Calculated properties

## SrLaAsS (space group #160), +1.8% shear strain between [11-20] and [0001]
LDA results
calculated smallest valence-to-conduction band gap at the same k-point: 0.894 eV

## AlNbO4 (aluminum niobate) (space group #13), +2% biaxial strain in the (100) plane, other dimensions held
GW (G₀W₀@PBEsol) results
calculated smallest valence-to-conduction band gap at the same k-point: 4.969 eV

## TiSi3C4 (space group #25)
HSE06 results
calculated smallest valence-to-conduction band gap at the same k-point: 2.316 eV

## K2YBiS4 (space group #10), +2.25% uniaxial strain along [100], other dimensions held
r²SCAN results
calculated smallest valence-to-conduction band gap at the same k-point: 2.640 eV